r2SCAN predicts that Ga3BN2P2 in #115 has a Hill shear modulus of 99.01 GPa, a Young's modulus (Voigt–Reuss–Hill average) of 243.3 GPa, an elastic stiffness coefficient c11 of 300.5 GPa, an elastic stiffness coefficient c12 of 41.21 GPa and an elastic stiffness coefficient c13 of 105.0 GPa.

Stillinger-Weber (force field) predicts that Cd4HgZnS6 in #156 has a Hill shear modulus of 37.61 GPa, a Young's modulus (Voigt–Reuss–Hill average) of 95.41 GPa, an elastic stiffness coefficient c11 of 122.5 GPa, an elastic stiffness coefficient c12 of 43.28 GPa, an elastic stiffness coefficient c13 of 39.93 GPa and an elastic stiffness coefficient c33 of 126.5 GPa.

MACE-MPA-0 (machine-learned potential) gives SnPbGe2Si2 in P-1 a Hill shear modulus of 19.66 GPa, a Young's modulus (Voigt–Reuss–Hill average) of 51.99 GPa, a highest Γ-point phonon frequency of the simulation cell of 338.6 cm⁻¹, a mixing enthalpy with respect to C2/m SnGeSi and C2/m PbGeSi of 9.340 meV atom⁻¹, a Poisson's ratio (Voigt–Reuss–Hill average) of 0.322 and a polycrystalline longitudinal elastic wave velocity vl of 3.680 km/s.

PBEsol predicts that AuAsO4 in I-4 has a Hill shear modulus of 33.22 GPa, a Young's modulus (Voigt–Reuss–Hill average) of 82.13 GPa, an elastic stiffness coefficient c11 of 178.1 GPa, an elastic stiffness coefficient c12 of -34.34 GPa and an elastic stiffness coefficient c13 of 37.57 GPa.

PET-OMat-S (machine-learned potential) predicts that YFe2Ga2C in #123 has a Hill shear modulus of 105.0 GPa, a Young's modulus (Voigt–Reuss–Hill average) of 255.4 GPa, an elastic stiffness coefficient c11 of 315.8 GPa, an elastic stiffness coefficient c12 of 80.99 GPa, an elastic stiffness coefficient c13 of 86.41 GPa and an elastic stiffness coefficient c33 of 225.0 GPa.

PET-OMat-S (machine-learned potential) gives MgPb2SSe2 in P3m1 a Hill shear modulus of 25.33 GPa, a Young's modulus (Voigt–Reuss–Hill average) of 64.98 GPa, an elastic stiffness coefficient c11 of 75.93 GPa, an elastic stiffness coefficient c12 of 33.66 GPa, an elastic stiffness coefficient c13 of 36.92 GPa and an elastic stiffness coefficient c33 of 81.98 GPa.

BEEF-vdW predicts that CsCaAs in #129 has a Hill shear modulus of 10.30 GPa, a Young's modulus (Voigt–Reuss–Hill average) of 25.99 GPa, an elastic stiffness coefficient c11 of 40.81 GPa, an elastic stiffness coefficient c12 of 6.04 GPa and an elastic stiffness coefficient c13 of 11.48 GPa.

PET-OMat-S (machine-learned potential) gives LaAu2ZnAl in #119 a Hill shear modulus of 16.05 GPa, a Young's modulus (Voigt–Reuss–Hill average) of 45.35 GPa, an elastic stiffness coefficient c11 of 97.25 GPa, an elastic stiffness coefficient c12 of 81.78 GPa, an elastic stiffness coefficient c13 of 78.31 GPa and an elastic stiffness coefficient c33 of 107.2 GPa.

SG4 predicts that CsRbHfCl6 in F-43m has a Hill shear modulus of 5.19 GPa, a Young's modulus (Voigt–Reuss–Hill average) of 12.95 GPa, a highest Γ-point phonon frequency of the simulation cell of 326.4 cm⁻¹, a mixing enthalpy with respect to R-3 Rb2HfCl6 and R-3 Cs2HfCl6 of 1.286 meV atom⁻¹, a Poisson's ratio (Voigt–Reuss–Hill average) of 0.248 and a polycrystalline longitudinal elastic wave velocity vl of 2.067 km/s.

PET-OMAD-S (machine-learned potential) gives LaNi2Si2 in #139 a Hill shear modulus of 58.04 GPa, a Young's modulus (Voigt–Reuss–Hill average) of 149.6 GPa, an elastic stiffness coefficient c11 of 205.2 GPa, an elastic stiffness coefficient c12 of 74.70 GPa, an elastic stiffness coefficient c13 of 89.68 GPa and an elastic stiffness coefficient c33 of 150.6 GPa.

GFN1-xTB (tight binding) predicts that GaAl3AsP2Sb in #38 has a Hill shear modulus of 28.02 GPa, a Young's modulus (Voigt–Reuss–Hill average) of 74.06 GPa, a highest Γ-point phonon frequency of the simulation cell of 405.3 cm⁻¹, a mixing enthalpy with respect to Amm2 GaAl3As3Sb and Amm2 GaAl3P3Sb of -15.16 meV atom⁻¹, a Poisson's ratio (Voigt–Reuss–Hill average) of 0.322 and a Vickers hardness predicted by an empirical model of 4.231 GPa.

SevenNet-l3i5 (machine-learned potential) predicts that WRuAl in #151 (remark: doubtful: the cell is unstable against strain in DFT) has a Hill shear modulus of 36.71 GPa, a Young's modulus (Voigt–Reuss–Hill average) of 104.0 GPa, an elastic stiffness coefficient c11 of 279.6 GPa, an elastic stiffness coefficient c12 of 169.0 GPa, an elastic stiffness coefficient c13 of 167.6 GPa and an elastic stiffness coefficient c33 of 321.9 GPa.

PET-MAD-S 1.6 (machine-learned potential) gives Ca2Zn3O5 in #166 a Hill shear modulus of 51.51 GPa, a Young's modulus (Voigt–Reuss–Hill average) of 138.0 GPa, an elastic stiffness coefficient c11 of 224.6 GPa, an elastic stiffness coefficient c12 of 117.1 GPa, an elastic stiffness coefficient c13 of 87.20 GPa and an elastic stiffness coefficient c33 of 254.2 GPa.

PBEsol gives K3AgBr3I in #8 a Hill shear modulus of 6.22 GPa, a Young's modulus (Voigt–Reuss–Hill average) of 16.21 GPa, a Poisson's ratio (Voigt–Reuss–Hill average) of 0.302, a polycrystalline longitudinal elastic wave velocity vl of 2.499 km/s and an isotropic aggregate VS of 1.331 km/s.

SevenNet-0 (machine-learned potential) gives Ti4ZnInN2 in #187 a Hill shear modulus of 52.47 GPa, a Young's modulus (Voigt–Reuss–Hill average) of 138.7 GPa, an elastic stiffness coefficient c11 of 190.2 GPa, an elastic stiffness coefficient c12 of 89.87 GPa, an elastic stiffness coefficient c13 of 95.19 GPa and an elastic stiffness coefficient c33 of 228.5 GPa.

PET-OMAD-S (machine-learned potential) predicts that BiAsTe3 in #11 has a Hill shear modulus of 11.40 GPa, a Young's modulus (Voigt–Reuss–Hill average) of 29.95 GPa, a Poisson's ratio (Voigt–Reuss–Hill average) of 0.314, a polycrystalline longitudinal elastic wave velocity vl of 2.450 km/s, an isotropic aggregate VS of 1.277 km/s and a Debye temperature from elastic wave velocities of 134.4 K.